CaMgSeS [Amm2] / PBEsol (remark: doubtful: the cell and its end members may not have kept one structure) / energy of mixing from CaMgS2 and CaMgSe2 in the Cmcm structure: 17.54 meV/atom